According to HSE12s, Pt substituting for Rh in Ba6RhPd2Au (R3) (1 in 4) has an electronic density of states near the Fermi level (within about 0.4 eV) of 0.564 states/eV per atom. At the r2SCAN+SOC level, a (100) slab of tetragonal MoV8 (I4/mmm) (slab thickness = 13.4 Å) shows an electronic density of states near the Fermi level (within about 0.2 eV) of 1.159 states/eV per atom. According to r2SCAN+D3(BJ), Sc6PAs5 (C2/m) has a calculated E_gap of 0.00 eV. According to DFT-PBEsol, gallium-site cadmium (next to 6 Ga, 1 Pd and 7 Ru) in monoclinic Ga6PdRu5 (C2/m) (on 1 of 12 sublattice sites) has an electronic density of states near the Fermi level (within about 0.4 eV) of 0.711 states/eV per atom. At the TASK level, monoclinic NiCoHf2Si4 (Pm) shows an electronic density of states near the Fermi level (within about 0.4 eV) of 0.297 states/eV per atom. At the DFT-r2SCAN level, monoclinic Zn6AuCuIr4 (C2/m) shows a bulk modulus K of 195 GPa. According to EAM (force field), orthorhombic Ni5Ta2 (Ibam) has a cell volume per atom of 12.6 Å^3/atom. According to DFT-HSE06, copper-site palladium in chalcopyrite GaCuS2 (on 1 of 8 sublattice sites) (remark: doubtful: the run may have ended in a false, metastable or unconverged electronic or spin state) has a calculated maximum gap around the Fermi energy of 1.268 eV and a calculated ε(lowest unoccupied) − ε(highest occupied) of 0.000 eV. Experiment gives undoped GaCuS2 (chalcopyrite, I-42d) a band gap of 2.5 eV (298 K, direct). At the SevenNet-l3i5 (machine-learned potential) level, a neutral missing sulfur atom in monoclinic ZrSSe (P2/m) (24-atom supercell, referenced to the pure elements) (remark: doubtful: it includes the strain energy of another functional's geometry) shows a ΔEf of 2.20 eV. At the r2SCAN+rVV10 level, a neutral Cd vacancy (site 1 of 3) in Cd3ZnS4 (R3m) (32-atom cell) (remark: doubtful: the moment doesn't fit the electron count, so bands are partly filled on this k-mesh) shows a net magnetic moment of the simulation cell (spin only) of 1.576 μ_B and a maximum local spin moment of 0.358 μ_B. According to AM05, germanium-site lead (site 3 of 3) in tetragonal AlPt3Y2Ge4 (P-4m2) (on 1 of 16 sublattice sites) (remark: doubtful: it includes the strain energy of another functional's geometry) has an energy of substitution of 1.80 eV. At the DFT-r2SCAN level, yttrium-site calcium in cubic AlScYMg (F-43m) (on 1 of 8 sublattice sites) shows a unit cell dimension a of 7.161 Å, an average bond length at the dopant site (8 nearest neighbors) of 3.112 Å and a relative change in mean atomic volume of 0.501 %. At the SevenNet-l3i5 (machine-learned potential) level, orthorhombic Ru2BaO6 (Pbam) (remark: without LO-TO splitting) shows an ω_max(Γ) of 616 cm⁻¹. According to BEEF-vdW, a neutral missing barium atom in tetragonal Co2YBaO5 (P4/mmm) (supercell of 36 atoms) has an electronic density of states near the Fermi level (within about 0.4 eV) of 0.789 states/eV per atom, a spin polarisation in the vicinity of the Fermi level of -43.29 %, a net magnetic moment of the simulation cell (spin only) of 18.42 μ_B and a maximum local spin moment of 1.912 μ_B. According to BEEF-vdW, neutral molybdenum on the niobium site in monoclinic NbMoAs3 (C2/m) (supercell of 30 atoms) has an electronic density of states near the Fermi level (within about 0.4 eV) of 0.488 states/eV per atom. At the DFT-r2SCAN level, a neutral missing platinum atom in monoclinic Pt2MgSi2 (C2/m) (supercell of 30 atoms) shows an electronic density of states near the Fermi level (within about 0.4 eV) of 0.275 states/eV per atom. At the HSE12s level, a (311) slab of cubic Mg2Si (Fm-3m) (slab thickness = 17.2 Å) shows a CBM depth below vacuum of 3.63 eV. According to DFT-r2SCAN, neutral selenium on the chlorine site in monoclinic Ni3Se4O10Cl2 (C2/m) (38-atom supercell, referenced to the pure elements) (remark: not the ground state) has a ΔEf of 2.45 eV. At the DFT-r2SCAN level, monoclinic Pt2Ta3ZrGe4 (Cm) shows a calculated E_gap of 0.00 eV. According to rev-vdW-DF2, a neutral H interstitial in Hf3ZrSe6Te2 (P2/m) (24-atom cell) has an electronic density of states near the Fermi level (within about 0.4 eV) of 0.200 states/eV per atom. At the DFT-PBEsol level, a (311) slab of cubic Ra2Si (Fm-3m) (slab thickness = 9.7 Å) shows a work function of 2.06 eV. According to DFT-PBEsol, a (100) slab of tetragonal LiNaTe (P4/nmm) (slab thickness = 13.4 Å) has a CBM depth below vacuum of 2.59 eV. At the DFT-HSE06 level, BaSr3Zn2 (C2/m) shows a calculated E_gap of 0.00 eV. According to MACE-MPA-0 (machine-learned potential), tetragonal Ag8Rh (I4/mmm) has a formation energy from the elements of 0.08 eV atom⁻¹. At the DFT-PBEsol level, orthorhombic PdK2O2 (Cmc2_1) shows a calculated maximum gap around the Fermi energy of 1.442 eV and a calculated ε(lowest unoccupied) − ε(highest occupied) of 1.442 eV. According to PBEsol+U, hafnium-site vanadium in tetragonal Hf2Ba3O7 (I4/mmm) (on 1 of 4 sublattice sites) has a maximum local spin moment of 0.970 μ_B. According to DFT-HSE06, a (0001) slab of C40 CrSi2 (slab thickness = 12.6 Å) has an ionisation energy of 4.23 eV. According to PET-MAD-S 1.6 (machine-learned potential), phosphorus-site antimony (site 2 of 4) in monoclinic GaIn2P2As (Cm) (on 1 of 12 sublattice sites) has an energy of substitution of 0.79 eV. According to DFT-r2SCAN, KAgReBr3Cl3 (P1) (remark: doubtful) has a harmonic average of the effective mass of holes over crystal directions of 3.115 m_0. At the DFT-r2SCAN level, a (110) slab of orthorhombic PtNbSi (Pnma) (slab thickness = 4.9 Å) shows an average nearest-neighbor distance of 2.450 Å, a separation of the film's two opposite outermost atomic planes of 3.632 Å and a minimum atomic pair distance r_min of 2.357 Å. According to PBEsol+D3, a neutral missing tellurium atom (next to 3 Mg and 1 Zn) in trigonal Zn2MgSe2Te (P3m1) (48-atom supercell, referenced to the pure elements) (remark: doubtful: it includes the strain energy of another functional's geometry) has a ΔEf of 3.02 eV. According to DFT-r2SCAN, a (10-10) slab of trigonal Ru3Nb2Ti (P-3m1) (slab thickness = 15.2 Å) (remark: doubtful: the cells may differ in a second way, such as a distortion that only some of them made, so their differences needn't come from the stated change) has a specific surface energy of 2.33 J m-2.